First-principles data

Task: estimate the r2SCAN result for tetragonal MoFeRh6 (P4/mmm).
Answer: average Mo Bader charge 1.07 e, average Fe Bader charge 0.77 e and average Rh Bader charge -0.31 e

Q: What does r2SCAN give for K3NaF6 (C2/c)?
A: The m*_h (9° off [101]) is 47 m_e.

Task: estimate the r2SCAN result for hexagonal Ba3Zn5 (P63/mmc).
Answer: maximum ρλ over the transport axes 57.4 ×10⁻¹⁶ Ω m²

Task: estimate the r2SCAN result for monoclinic YMn3Si2 (C2/m).
Answer: G 56.6 GPa, Young's modulus E 137 GPa, Poisson's ratio ν 0.21, density ρ 5.28 g/cm^3, bulk modulus B 77.5 GPa and A_U 1.6